Calculated properties

OsSi [Pm-3m], free-standing 0.42 nm thick (111) film, 5 atomic layers, both faces Si-terminated by PBEsol on rescaled r2SCAN geometries -> density of states at the Fermi level 0.826 states/(eV atom)